DFT results

loss of one O atom from adsorbed MoOBr4 to the Mo(321) surface, leaving MoBr4* and O* by RPBE//rev-vdW-DF2 (remark: this method puts whole depositions too far uphill) => reaction energy (each species adsorbed separately) -1.43 eV
step from cyclo[CH(O)CH2CH2CHCHCH]* and O* (initial state) to cyclo[CH(O)CH2CHCHCHCH]* and OH* (final state) on the Ru(10-15) facet by rev-vdW-DF2 (remark: not checked against measurements) => reaction energy (each species adsorbed separately) -0.09 eV
the reaction cyclo[CH(O)CHCH2CH2CHCH]* + O* → cyclo[CH(O)CHCH2CHCHCH]* + OH* on Ir(111) by RPBE//rev-vdW-DF2 (remark: not checked against measurements) => reaction energy (each species adsorbed separately) -0.36 eV
bare TiN(100), reaction [C2H6N]* + Ru(PhEt)(Et-chd) → [C2H6N]Ru(PhEt)* + Et-chd (Ru(PhEt)(Et-chd) = (1-ethyl-1,4-cyclohexadiene)(ethylbenzene)ruthenium) at a full inhibitor layer of bis(dimethylamino)dimethylsilane (bound by SiMe2(NMe2)2 → SiC4H12N* + C2H6N*; 1.1 per nm²), 1.78 nm² cell by r2SCAN+rVV10 (remark: not checked against measurements; a spectator ligand has slipped on or left its metal) => reaction energy (from the separated reactants to the separated products) 0.26 eV
loss of one H atom from adsorbed PH2 to the Rh(211) surface, leaving PH* and H* by RPBE//rev-vdW-DF2 (remark: not checked against measurements) => reaction energy (each species adsorbed separately) -1.12 eV
a-Si3N4 surface bearing 4.3 NH2 groups and 4.3 NH groups per nm², reaction N-H* + Hf(OiPr)4 → N-Hf(OiPr)3* + iPrOH (Hf(OiPr)4 = tetraisopropoxohafnium) at a full inhibitor layer of acetylacetone (enol) (bound by Hacac + NH2* → C5H7O2* + NH3; 3.4 per nm²), less one molecule per cell,, 1.16 nm² cell by r2SCAN+rVV10 (remark: not checked against measurements; its edge-sharing tetrahedra may be unusually reactive; one patch of a glass that a learned potential made; the slab has a lower form) => reaction energy (from the separated reactants to the separated products) 0.98 eV
amorphous-phase SiO2, reaction Si-O + H2 → Si-H + H-O of one molecule with one Si-O bond, at one 1.62 Å bond picked for a low transition state, with the attacked Si bonded to 4 O, and the leaving O to 2 Si at an angle of 132° to the bond by r2SCAN on r2SCAN+rVV10 geometries (remark: the same calculation in r2SCAN+rVV10 missed its lab check on reaction energies; a learned potential made the glass) => reaction energy (from the free gas and the empty glass, negative if favourable) 0.58 eV
hydroxylated m-ZrO2(-111) with 4.5 × 10¹⁴ bridging OH/cm², reaction O-H* + Mo(NMe2)4 → O-Mo(NMe2)3* + HNMe2 (Mo(NMe2)4 = tetrakis(dimethylamido)molybdenum), 1.33 nm² cell by ωB97M-V//r2SCAN+rVV10 (remark: not checked against measurements) => reaction energy (from the separated reactants to the separated products) -1.36 eV, reaction energy (from the separated reactants to the separated products, with the surface annealed) -1.58 eV
Si(111) with one H on each top Si atom, etch step (*Si)SiF3 + HCl(g) → *SiH + SiClF3(g) (HCl breaking the last Si-Si back bond; once the site has reacted with 2 HF), 1.15 nm² cell by HSE06-D3(BJ)//r2SCAN+rVV10 (remark: not checked against measurements; other bonds change too) => reaction energy (from the separated reactants to the adsorbed products, before desorption) -0.60 eV
amorphous HfO2 surface bearing 6.7 OH groups per nm², reaction O-H* + butanal → O-(butanal·H)*, 1.19 nm² cell by ωB97M-V//r2SCAN+rVV10 (remark: not checked against measurements; includes a surface proton's move; one patch of a glass that a learned potential made; other bonds change too) => reaction energy (from the separated reactants to the adsorbed products) -0.60 eV
clean InP(110), reaction Be (adatom) + In (top layer) → Be (top layer) + In (adatom) (an adatom's exchange into the top layer), 1.47 nm² cell by r2SCAN+rVV10 (remark: not checked against measurements) => reaction energy -1.24 eV
elementary step *CoCl2 + *Si(CH3)3 → *CoCl + *SiCl(CH3)3 on the Co(0001) surface by r2SCAN+rVV10//rev-vdW-DF2 (remark: this method puts whole depositions too far uphill) => reaction energy (each species adsorbed separately) 0.84 eV